Computed values

compound & system & theory & remark & shortest adsorbate-to-substrate C–Ru bond distance [Å] & shortest adsorbate-to-substrate O–Ru bond distance [Å] & d$_{max}$(C-H) within the adsorbate [Å] & intra-adsorbate C–C bond length [Å] & adsorbate C–O bond length [Å] & adsorbate O–H bond length [Å] \\
\hline
CH3CHOH adsorbed on Ru(0001) precovered with 4.9 C2H5 per nm² & 1.02 nm² cell & rev-vdW-DF2 & the layer has a lower arrangement that the search missed; the search may have missed a lower arrangement of the layer & 2.17 & 2.20 & 1.11 & 1.52 & 1.50 & 0.98 \\